Calculated properties

Calculations on an O(Hf)2 dangling-bond defect near the a-HfO2/ML-WS2 interface (1.2 Å into the amorphous HfO2 from interface 1) with r2SCAN+rVV10 (remark: one site in one model; one charge is only metastable; the same calculation in HSE06 missed its lab check) yield a (0/-1) charge transition level above the VBM of monolayer WS2 of -0.22 eV.